We ran PBEsol on a (001)-oriented film of ZrPdIn₂ (approximately 10 Å thick, indexed in the ordered unit cell, with Al on the outermost In sites) and found that its work function is 4.16 eV. When the Fe₂Co(101̄0) surface [P3̄m1, #164] (13.7-Å-thick slab) is calculated with r2SCAN, the work function is 4.32 eV. When the (100) surface of Ti6Ni2N [C2/m] (5.0 Å film) is calculated with PBEsol, the work function is 4.58 eV. We ran r2SCAN+SOC on the Ba₃Pd₂Ga₂(100) surface [Immm, #71] (10.9-Å-thick slab) and found that its work function is 2.54 eV. When a (110)-oriented film of TiW₂Mn (≈9 Å thick, Ti → Zr substitution at the outermost Ti sites) is calculated with r2SCAN (remark: doubtful), the work function is 4.44 eV. We ran LDA on Se_P in a sheet of GeP (1 of 24 replaced) (remark: doubtful) and found that its work function is 4.58 eV. When the W₃CrB₄(100) surface [Imm2, #44] (7.7-Å-thick slab) is calculated with PBEsol, the work function is 4.74 eV. We ran PBEsol on the BaRh₂GaAs(100) surface [I4mm, #107] (8.4-Å-thick slab) and found that its work function is 3.85 eV. We ran PBEsol on the Mn₃Fe₂Co₂(112̄0) surface [R3m, #160] (4.8-Å-thick slab) (remark: doubtful) and found that its work function is 4.24 eV. When the Ca₄SnP(101) surface [P4/mmm, #123] (8.2-Å-thick slab) is calculated with HSE06, the work function is 1.92 eV. We ran HSE12s on a (100)-oriented film of Hf₄Se (≈8 Å thick, Hf → Sn substitution at the outermost Hf sites) (remark: doubtful: this k-mesh is coarse for a metal) and found that its work function is 4.63 eV. When a neutral S vacancy (next to 1 Sn and 2 Ta) in a sheet of TiSn2TaS8 (36-atom cell) is calculated with rev-vdW-DF2 (remark: doubtful), the work function is 5.62 eV.